With RPBE//r2SCAN+rVV10, we obtain for the etch step (*O)2SiF2 + HF(g) → (*O)SiF3 + *OH (HF breaking the Si-O back bond; once the site has reacted with 1 HF) on low quartz SiO2(10-10) with 7.6 vicinal silanols per square nanometre (1.31 nm² cell) (remark: r2SCAN+rVV10 missed its lab check on barriers) an E_act (adsorbed reactants → TS) of 1.71 eV, a ΔE‡ measured from the separated reactants of 1.25 eV and a reverse activation energy of 1.35 eV.
Calculations on the reaction Ge-H* + Si2Cl6 → Ge-Cl* + SiH(SiCl3)Cl2 (ligand's swap with surface hydrogen; SiCl3 = trichlorosilyl) on Ge(100)-(2×1), with one H on each dimer atom (1.28 nm² cell) with HSE06-D3(BJ)//r2SCAN+rVV10 (remark: not checked against measurements) yield a barrier height referenced to the adsorbed state of 1.34 eV, an apparent barrier referenced to separated reactants of 0.60 eV, an activation energy of the reverse reaction starting from the adsorbed products of 1.20 eV and an energetic span δE, max(E_j − E_i) with state j after state i, desorption included of 1.34 eV.
With RPBE//r2SCAN+rVV10, we obtain for the etch step (*Si)2(*SiH)Si• + CH2F2(g) → (*Si)2(*SiH)SiF + CH2F(g) (the dangling bond taking F from CH2F2) on Si(100)-(2×1), with one H on each dimer atom (1.18 nm² cell) (remark: r2SCAN+rVV10 missed its lab check on barriers; semilocal DFT tends to lower or remove radicals' barriers) an E_act (adsorbed reactants → TS) of 0.89 eV, a ΔE‡ measured from the separated reactants of 1.02 eV, a reverse barrier height measured from the adsorbed product state of 1.36 eV and a maximum energy increase from any state to any later state along the reaction path, counting desorption of 1.02 eV.